{"compound": "V", "space_group": "No. 229", "system": "Bi_V center, 1 in 32", "method": "r²SCAN+D3(BJ)-ATM+SOC", "density of states within about 0.4 eV of the Fermi level [states/eV per atom]": 1.373}
{"compound": "C5 Ta2 W1 Zr2", "space_group": "No. 12", "system": "B_C center (next to 3 Ta and 3 Zr), 1 in 15", "method": "PBEsol", "density of states within about 0.4 eV of the Fermi level [states/eV per atom]": 0.276}
{"compound": "MoPd2", "space_group": "I4/mmm", "system": "neutral Mo vacancy, 27-atom cell", "method": "PBEsol", "density of states within about 0.4 eV of the Fermi level [states/eV per atom]": 0.803}
{"compound": "Ta2 V3 W1", "space_group": "No. 166", "system": "neutral Vac_V center, 24-atom cell", "method": "r²SCAN+D3(BJ)-ATM", "density of states within about 0.4 eV of the Fermi level [states/eV per atom]": 0.750}
{"compound": "Al4 Ge2 Mg2 Rh1", "space_group": "No. 12", "system": "neutral Rh_Ge center, 36-atom cell", "method": "PBEsol", "density of states within about 0.4 eV of the Fermi level [states/eV per atom]": 0.237}
{"compound": "Al1 Co1 Fe1 Ni1", "space_group": "No. 216", "system": "neutral Ni_Fe center, 32-atom cell", "method": "LDA", "density of states within about 0.4 eV of the Fermi level [states/eV per atom]": 1.022, "spin polarisation near the Fermi level [%]": -54.74, "net spin moment of the cell [μB]": 30.57, "largest spin moment on one atom [μB]": 2.662}
{"compound": "Co3 Ge2 Sr1", "space_group": "No. 191", "method": "r²SCAN", "density of states within about 0.4 eV of the Fermi level [states/eV per atom]": 0.742}
{"compound": "NbW3Se7Te", "space_group": "P3m1", "system": "neutral Se vacancy (site 4 of 7), 48-atom cell", "method": "optB88-vdW", "density of states within about 0.4 eV of the Fermi level [states/eV per atom]": 0.162}
{"compound": "Al3 Ru2", "space_group": "No. 139", "method": "r²SCAN-L", "density of states within about 0.4 eV of the Fermi level [states/eV per atom]": 0.316}
{"compound": "MoAl5", "space_group": "P6322", "system": "Li substituting for Al (site 2 of 3), 2.5% Li", "method": "HSE06", "density of states within about 0.4 eV of the Fermi level [states/eV per atom]": 0.147}
{"compound": "Au1 In2 Ni2", "space_group": "No. 156", "system": "Cd_Au center (6-fold site), 1 in 6", "method": "PBEsol", "density of states within about 0.4 eV of the Fermi level [states/eV per atom]": 0.554}
{"compound": "SrIrSi", "space_group": "P4/nmm", "method": "LDA", "density of states within about 0.4 eV of the Fermi level [states/eV per atom]": 0.482}
{"compound": "Ba2 Mo1 O6 Ti1", "space_group": "No. 139", "system": "Cl_O center, 1 in 18", "method": "r²SCAN+rVV10", "density of states within about 0.4 eV of the Fermi level [states/eV per atom]": 0.393}
{"compound": "hexagonal Sb2Te", "space_group": "P-3m1", "system": "Lu substituting for Sb (site 1 of 3), 1 in 24", "method": "rev-vdW-DF2", "density of states within about 0.4 eV of the Fermi level [states/eV per atom]": 0.274}
{"compound": "Hf3Ti4N7", "space_group": "R3m", "method": "r²SCAN+SOC", "density of states within about 0.4 eV of the Fermi level [states/eV per atom]": 0.377}
{"compound": "P2 W1", "space_group": "No. 12", "system": "Sr_W center, 1 in 12", "method": "PBEsol", "density of states within about 0.4 eV of the Fermi level [states/eV per atom]": 0.334}